When Al6Cu3Ag (P3m1, trigonal) is calculated with HSEsol, the density of states within about 0.2 eV of the Fermi level is 0.203 states/eV per atom.

We ran PBEsol on Au3PdZr2 (P4mm, tetragonal) and found that its density of states within about 0.2 eV of the Fermi level is 0.440 states/eV per atom.

When NiTa5 (C2/m, monoclinic) is calculated with WC, the density of states within about 0.2 eV of the Fermi level is 0.898 states/eV per atom.

When Fe3Ir (P4/mmm) is calculated with WC, the density of states within about 0.2 eV of the Fermi level is 0.806 states/eV per atom, the mean Fermi velocity is 3.048 10⁵ m/s, the spin polarisation near the Fermi level is 3.77 % and the largest spin moment on one atom is 2.667 μB.

We ran HSEsol on HfNi2Ru4Zn (Amm2) and found that its density of states within about 0.2 eV of the Fermi level is 0.615 states/eV per atom.

When PrGaO3 (Pm-3m) is calculated with PBEsol, the density of states within about 0.2 eV of the Fermi level is 1.800 states/eV per atom, the spin polarisation near the Fermi level is 100 % and the largest spin moment on one atom is 1.911 μB.

We ran SCAN+rVV10 on NiW3Al2 (C2, monoclinic) (under 8 GPa pressure) and found that its density of states within about 0.2 eV of the Fermi level is 0.673 states/eV per atom.

We ran PBEsol on Bi2SnCd (Pmmn, orthorhombic) and found that its density of states within about 0.2 eV of the Fermi level is 0.489 states/eV per atom.

When Co3Ir (Pm-3m, cubic) (using the IrPd3 cell parameters) is calculated with r²SCAN+SOC (remark: doubtful), the density of states within about 0.2 eV of the Fermi level is 0.862 states/eV per atom.

We ran optB88-vdW on NiMo2W (R-3m, rhombohedral) and found that its density of states within about 0.2 eV of the Fermi level is 0.942 states/eV per atom and its mean Fermi velocity is 4.288 10⁵ m/s.

We ran r²SCAN+SOC on Pd3S (Cmcm, orthorhombic) and found that its density of states within about 0.2 eV of the Fermi level is 0.345 states/eV per atom.

When Ti3Ta2AlC2 (P3m1) (on the lattice of Zr3Ta2AlC2) is calculated with HSE06, the density of states within about 0.2 eV of the Fermi level is 0.338 states/eV per atom, the spin polarisation near the Fermi level is 22.36 % and the largest spin moment on one atom is 1.187 μB.

When Ni5Ru3 (Cmmm, orthorhombic) (using the Fe3Ni5 cell parameters) is calculated with TM, the density of states within about 0.2 eV of the Fermi level is 1.353 states/eV per atom.

When W (Pm-3n, cubic) (+1% uniaxial deformation along [111]) is calculated with PBEsol (remark: doubtful: the average over energy may be far from the value at the Fermi level itself, and can even change the other way), the density of states within about 0.2 eV of the Fermi level is 0.363 states/eV per atom.

When TaPCl (Cm) (+1% biaxial strain in the (001) plane) is calculated with r²SCAN+D3(BJ), the density of states within about 0.2 eV of the Fermi level is 0.253 states/eV per atom, the energy relative to the unstrained cell is 1.654 meV/atom and the mean in-plane stress, positive in tension is 1.525 GPa.

We ran PBEsol on Fe2Si (P-3m1) and found that its density of states within about 0.2 eV of the Fermi level is 0.584 states/eV per atom, its spin polarisation near the Fermi level is 52.54 % and its largest spin moment on one atom is 2.520 μB.